First-principles data

With PBEsol, we obtain for Ta2PbSiGe4 (space group P-42m) (+2% isotropic strain within the (001) plane) an average DOS within approximately ±0.2 eV of the Fermi level of 0.677 states/eV per atom.
With LDA, we obtain for In2SeS (space group Pnma) a harmonic mean of the directional hole effective masses of 0.156 mₑ.
With vdW-DF-cx, we obtain for Ni3Ag3Sn2 (space group Amm2) a formation energy per atom of 0.10 eV atom⁻¹.
Calculations on Sn3ZnO4 (space group Pmm2) (+3% isotropic strain within the (001) plane) with PBE+D3(BJ) yield a lattice parameter a of 3.927 Å, a b of 8.000 Å, a lattice parameter c of 4.585 Å, a density of 5.598 g/cm^3, a mean nearest-neighbour (NN) spacing of 2.144 Å and a shortest O–neighbor distance in the first coordination shell of 2.029 Å.
With PBE+D3(BJ), we obtain for TiF4 (space group I4/mmm) (remark: doubtful) a lattice parameter c of 8.456 Å.
With PBE, we obtain for Ag5CuSn2 (space group Pmm2) (remark: without LO-TO splitting) a top zone-centre optical mode of 152 1/cm.
Calculations on LiTlCrF6 (space group P-3) with PBE+U yield a magnetic moment of 0.00 Bohr magnetons per atom.
Calculations on a sheet of MoSeTe with rVV10 yield a conduction band minimum below the vacuum level of 3.99 eV.